DFT results

rhombohedral ordered Mg0.4Hg0.6S (#166)
functional: rev-vdW-DF2
DOS within ~0.2 eV of E_F: 0.331 states/eV per atom